Calculated properties

solid-state MoF6, molecular crystal, space group Pnma, 4 formula units per primitive cell
functional: rev-vdW-DF2
remark: the volume may be wrong, to judge by measurements
density: 3.398 g/cc
smallest unit cell dimension: 4.997 Å
median of the three unit-cell edge lengths: 8.655 Å
largest of the lattice parameters a, b and c: 9.487 Å
lowest Γ-point optical phonon wavenumber: 30 1/cm

wurtzite gallium nitride (P63mc), Ni on the Ga site, charge -1, spin 1, about C1 symmetry, nucleus: N with 3 Ga at 1.90 to 1.92 Å and 1 Ni at 2.01 Å, 2.01 Å from the atom with the most spin, the higher in isotropic coupling's size of 2 such
functional: HSE06
p contribution to the site's PAW-sphere spin magnetisation: 0.039 electrons

amorphous In-Zn-O with In:Zn = 5:1, In atom (neighbours O at 2.01, 2.07 and 2.17 Å; nearest metal Zn at 3.36 Å; 1.79 Å from the defect) with the most spin in its sphere at an O vacancy (charge +1; the missing O was bonded to 3 In; nearest metals In at 1.8 Å, In at 2.0 Å, In at 2.2 Å, In at 3.6 Å and In at 3.6 Å)
functional: HSE06 on r2SCAN geometries
remark: not checked against measurements; a learned potential made the glass; this method's Ga and In couplings were 30 to 70% too small in two measured radicals; the isotropic part lacks core polarization; this form is never the stable one in HSE06
isotropic hyperfine parameter a for In-115: 2742 MHz
¹¹⁵In hyperfine coupling tensor principal component (smallest in magnitude): 2648 MHz
principal value of A(¹¹⁵In) with the second-largest magnitude: 2650 MHz
principal ¹¹⁵In hyperfine coupling constant of greatest magnitude: 2927 MHz

SiH3 adsorbed on Ru(10-11)
functional: rev-vdW-DF2
remark: this method missed its lab check; some starts fell apart, so it may be short-lived
E_f (vs. SiH4(g), H2(g)): -2.59 eV

SiMe2(NMe2)2 adsorbed on α-cristobalite SiO2(101) with 4.9 single silanols per nm², coverage 0.61 per nm², intact
functional: r2SCAN+rVV10
distortion energy of the surface on adsorption: 0.51 eV
ΔE_def of the adsorbate: 0.15 eV
interaction energy of adsorbate and substrate frozen in their adsorbed geometries: -1.69 eV
dispersion component of the adsorption energy from the nonlocal correlation functional: -0.43 eV

rhodium silicide (RhSi) (P213), freestanding NW (wire axis ∥ [110], D = 0.44 nm), 8 atoms per repeat, as Rh4Si4, 300 K, current along the wire
functional: r²SCAN
remark: not checked against measurements; partly reconstructed from the ideal cut
G_ball (ΔE_F = -0.2 eV): 1.10 G₀
G_ball (ΔE_F = -0.1 eV): 1.19 G₀
G_ball (ΔE_F = +0.1 eV): 1.01 G₀
G_ball (ΔE_F = +0.2 eV): 0.975 G₀

gas-phase dissociative ionization e⁻ + Mo(CO)(PMe3) → Mo(PMe3) + CO⁺ + 2 e⁻
functional: r2SCAN-D4//ωB97X-D3(BJ)
remark: not checked against measurements; a ground state's spin is unsure
0 K thermochemical threshold energy: 15.70 eV

amorphous In-Ga-O with In:Ga = 1:2, H atom (neighbours Ga at 2.04 Å (which has 4 O); nearest O at 2.29 and 2.36 Å) with the most spin in its sphere at interstitial H (charge 0; as H on metal; nearest metals Ga at 2.0 Å, Ga at 2.7 Å, Ga at 2.8 Å, Ga at 3.0 Å and Ga at 3.1 Å)
functional: HSE06 on r2SCAN geometries
remark: a learned potential made the glass; this form is never the stable one in HSE06
s-orbital spin population in the atom's PAW sphere: 0.337 electrons